First-principles data

When Pb3Mn3(TeO6)(PO4)2 (P321) is calculated with r²SCAN+U, the m_h* (ab plane) is 3.9 m₀ and the hole mass parallel to the c-axis is 5.7 m₀.
When cerium oxide fluoride (P4/nmm) is calculated with r²SCAN+U, the m_h* (ab plane) is 14 m₀.